Simulation summary

In3AsSb2 (Imm2) was studied in PET-OMat-S (machine-learned potential), where its lowest optical-branch frequency at the BZ center (negative for an imaginary mode) equals 36.55 1/cm. FeB (Pnma, No. 62) (under biaxial strain of +2% in the (010) plane) was studied in DFT-PBEsol, where its net magnetic moment μ equals 0.58 μ_B/atom. In experiments on unstrained FeB (Pnma), the saturation moment per atom is 0.56 μB (extrapolated to 0 K).